TASK on r²SCAN geometries predicts that bulk GaN (P63mc) in which zirconium occupies 6.25% of the gallium positions (impurity density 2.7×10²¹ cm⁻³) (periodically repeated neutral dopants, lattice constants fixed at the undoped r2SCAN values, no SOC) (remark: not checked against measurements) has a calculated band gap of the undoped host of 2.987 eV. RPBE//rev-vdW-DF2 predicts that SiI3N(C(CH3)(NCH(CH3)2))(CH(CH3)2) adsorbed on Ni/Si-terminated NiSi(010) (axes b < a < c) (remark: the same calculation in rev-vdW-DF2 missed its lab check; the surface itself rearranges; a lower, chelated state may have been missed; may include a sideways shift of the top layer, which this method favours) has a formation energy (against CH4(g), NH3(g), SiH4(g), HI(g) and H2(g)) of 6.90 eV. DFT (PBEsol) predicts that single-layer SnS-type Si₂SeTe with upper Si/Se and lower Si/Te atoms (diagonally displaced polar state, full cell relaxation) (remark: not checked against measurements; the gap closes away from the polar form, so it's sensitive to the k-mesh; the gap closes, so it's sensitive to the k-mesh) has an energy relative to the polar form of 16.85 meV per 4-atom cell. DFT (r2SCAN) gives an In atom (bonded to 6 O; 2.73 Å from the defect) at interstitial H (charge +1; as a hydroxyl; nearest metals Ga at 2.2 Å, In at 2.6 Å, In at 2.6 Å, In at 2.7 Å and In at 2.7 Å) in amorphous In-Ga-O with In:Ga = 3:1 (remark: such values missed their lab check, which had only other elements; a learned potential made the glass) a quadrupole coupling C_Q of ¹¹⁵In of -148 MHz and a field-gradient asymmetry η of 0.21. hybrid DFT (HSE06) predicts that a defect pair of a Be atom occupying an Al lattice site and a Li atom occupying an Al lattice site in AlN (charge -1, spin 1, about C1 symmetry, nucleus: N with 3 Al at 1.89 to 1.90 Å and 1 Li at 2.30 Å, 3.44 Å from the atom with the most spin) has a net p spin on the atom (in its PAW sphere) of 0.480 electrons. optB88-vdW//rev-vdW-DF2 gives the reaction SiH3N(CH3)2* → SiH2N(CH3)2* + H* on Ni-terminated δ-Ni2Si(100) (axes b < a < c) precovered with 5.7 CO per nm² (1.05 nm² cell) (remark: the same calculation in rev-vdW-DF2 missed its lab check on clean surfaces' barriers; the layer rearranges into a higher form than its reference, and a lower one may exist) an energy of the transition state relative to the gas-phase reactant of -1.54 eV and an energy of the transition state less that on the clean surface, both relative to the gas of 0.44 eV. r²SCAN+rVV10//rev-vdW-DF2 predicts that the reaction MoOCl4* → MoOCl3* + Cl* on Mo(321) precovered with 5.4 Al per nm² (1.11 nm² cell) (remark: the same calculation in rev-vdW-DF2 missed its lab check on clean surfaces' barriers; an adsorbed state may be short-lived; it may split as it lands) has an activation barrier from the adsorbed reactant of 0.01 eV. DFT (r2SCAN) predicts that an O atom (bonded to 1 Ga and 3 Zn; 3.45 Å from the defect) at interstitial H (charge -1; as a hydroxyl; nearest metals Ga at 2.2 Å, Ga at 2.5 Å, Zn at 2.6 Å, Zn at 2.6 Å and Zn at 2.9 Å) in amorphous Ga-Zn oxide (Ga:Zn = 1:5) (remark: not checked against measurements; a learned potential made the glass; it may ionize in a larger cell; metals trap two of the electrons, and in HSE06 such forms are almost never as stable as charge +1; without the cell's charged background, about 0.2 eV higher per unit of positive charge; with the core hole its sign may differ) has an initial-state O 1s binding-energy shift (relative to its element's mean in the defect-free film) of 0.48 eV and an initial-state O 1s binding-energy shift (relative to the same atom without the defect) of 0.13 eV. ωB97M-V/C-PCM//B3LYP-D4 predicts that the aqueous oxidation of the Si-H bond of Si(OSiH3)(SiH3)2-H (a cluster model of silicon's native oxide) by H2O2 with HF (3 further explicit waters, etchant at 1 mol/L, its parts already together, multistep oxidation) (remark: this method missed its lab check; the change with temperature is unreliable) has a log10 of the Eyring rate per bond in s⁻¹ (80 °C, 1 mol/L of preassociated etchant) of -6.8. hybrid DFT (HSE06) predicts that a Si atom occupying an Y lattice site in bixbyite Y₂O₃ (Y site, CN = 6 (O), d_avg = 2.28 Å, M = 0 μB (q = -1), 1 μB (q = -2), metastable at q = -2) (remark: it has rearranged away from the named sites; such energies were too low in their lab check) has a vertical photoionization energy (electron release from charge -2) of 1.32 eV. ωB97M-V/SMD//B3LYP-D4 with 12 explicit outer waters gives [CoBr(H₂O)₅]⁺(aq) + Br⁻(aq) ⇌ [CoBr₂(H₂O)₄](aq) + H₂O (remark: this method missed its lab check; the method's mean absolute error on like measurements is 2.5 log units) a log10 of the binding constant at 25 °C of -2.8 and a standard Gibbs energy of reaction at 25 °C of 15.9 kJ/mol. DFT (r2SCAN) predicts that an ordered alloy with Ru substituting for 1 of 16 Cu atoms in Cu (space group Fm3̄m, no. 225) (charge-neutral Cu₁₅Ru supercell (Im-3m) under uniaxial tensile stress along [110]) (remark: run without spin, though a magnetic state lies lower at the highest stress) has a transverse strain (perpendicular to the load and to [001], at 1% tensile strain) of 0.2 %, a transverse strain (perpendicular to the load and to [001], at 2.5% tensile strain) of 0.5 %, a transverse strain (perpendicular to the load and to [001], at 5% tensile strain) of 1.1 %, a transverse strain (perpendicular to the load and to [001], at 6.2% tensile strain) of 1.6 %, a transverse strain (perpendicular to the load and to [001], at 6.8% tensile strain) of 1.9 % and a transverse strain (perpendicular to the load and to [001], at 7.5% tensile strain) of 2.2 %.